Simulation summary

Compound & Space group & Theory & Remark & Result \\
\hline
MnN$_2$Ti & P2/c, #13 & r²SCAN & - & maximum local moment m$_{max}$ 3.91 μ_B; μ$_{0M}$ 0.00 T; modulus of the electron spin polarization P(E$_F$) 0.00 %; energy gain of the FM state over the most stable alternative spin configuration -69 meV per magnetic atom \\
AsFeNbNi & Pmm2, #25 & r2SCAN+rVV10 & - & calculated band gap E$_g$ 0.00 eV \\
CaO$_6$Si$_2$V & C2/c, #15 & r2SCAN+U & - & formation enthalpy -3.07 eV per atom \\
ReV & Pm$\bar{3}$m, #221 & r²SCAN & - & mean atomic volume 13.8 A^3/atom \\
AuF$_6$Ni$_2$ & P2$_1$/c, #14 & r2SCAN+U & - & B$_0$ 80 GPa \\
Zn4SnO5 & R-3m & r2SCAN+rVV10 & the magnetic order is undecided & maximum local moment m$_{max}$ 0.23 μ_B; μ$_{0M}$ 0.00 T; modulus of the electron spin polarization P(E$_F$) 0.00 %; energy gain of the FM state over the most stable alternative spin configuration -1 meV per magnetic atom \\
AlO$_7$TaW & P2$_1$/c, #14 & r2SCAN+rVV10 & - & volumetric mass density 7.88 g cm⁻³; energy relative to competing phases 28 meV per atom; cohesive energy per atom 6.91 eV per atom \\
CsInO2 & I-42d & r2SCAN+rVV10 & - & shear modulus of elasticity 18 GPa; Young's modulus of elasticity 49 GPa \\
BiO$_4$Tl & Fdd2, #43 & r²SCAN & - & shear modulus of elasticity 40.5 GPa; Young's modulus of elasticity 109 GPa \\
Li$_2$O$_7$Se$_2$ & P$\bar{1}$, #2 & HSE06 & - & calculated min. direct gap 5.56 eV; volumetric mass density 3.05 g cm⁻³; energy relative to competing phases 43 meV per atom \\
GaMoO$_2$ & P2$_1$/m, #11 & r²SCAN & - & magnetic moment 0.00 μ_B/atom \\
NiScRhO5 & I4/mmm & r2SCAN+U & - & mean atomic volume 12.8 A^3/atom \\
Co$_3$Nb$_5$ & P4/mmm, #123 & r²SCAN & - & mean atomic volume 15.5 A^3/atom \\
BaLi$_4$Te$_3$ & R$\bar{3}$m, #166 & r2SCAN+rVV10 & - & volumetric mass density 4.05 g cm⁻³; energy relative to competing phases 14 meV per atom; cohesive energy per atom 3.42 eV per atom \\
GeNa$_5$P$_3$ & P2$_1$/c, #14 & HSE06 & - & mean atomic volume 21.5 A^3/atom \\
MgAs2O6 & P-31m & r2SCAN+U & - & mean atomic volume 10.0 A^3/atom \\